1. amorphous InGaZnO4, In atom (bonded to 6 O; 3.59 Å from the defect) at interstitial H (charge -1; as H on metal; nearest metals Zn at 1.7 Å, In at 1.9 Å, Zn at 2.4 Å, In at 3.1 Å and Ga at 3.5 Å): r²SCAN (remark: such values missed their lab check, which had only other elements; a learned potential made the glass; usually not the lowest form at this charge) ¹¹⁵In NQCC (C_Q) -143 MHz, asymmetry parameter η of the electric field gradient tensor 0.80